Simulation summary

beta-Nb2N [P-31m] / N12 / volume: 13 Å³ per atom
monoclinic Lu2Ti2O7 (lutetium titanate) [C2/m], -3% uniaxial strain along [001] / mBEEF / calculated smallest direct gap: 4.385 eV
hexagonal As1 Cu1 Zn1 [P63mc], +2.4% biaxial strain in the (11-20) plane, other dimensions held / PBEsol (remark: without LO-TO splitting) / highest zone-center phonon frequency: 218 cm⁻¹
rhombohedral La2MnNiO6 [R-3] / PBEsol / largest spin moment on one atom: 2.646 μB [experiment: La2MnNiO6 (double perovskite): ordered moment 3 μB (ceramic, for Mn, neutron diffraction)]
SnSi4C5 [Imm2] / r2SCAN / longitudinal speed of sound in a polycrystal: 10.08 km/s / transverse speed of sound in a polycrystal: 6.340 km/s / elastic Debye temperature: 925.8 K
rutile SnO2 [P42/mnm], +1.6% uniaxial strain along [110], other dimensions held / PBEsol / calculated band gap: 0.8 eV [experiment: SnO2 (P42/mnm): band gap 3.5 eV (n-type electrode)]
trigonal As2Se3 (arsenic triselenide) [P-3m1], at 1 GPa / vdW-DF2 / calculated band gap: 0.4 eV [experiment: As2Se3 (amorphous) at ambient pressure: optical gap 1.8 eV (300 K, optical absorption)]
tetragonal Ca1 Cu1 N1 P1 [P4/nmm] / r2SCAN / volume: 14 Å³ per atom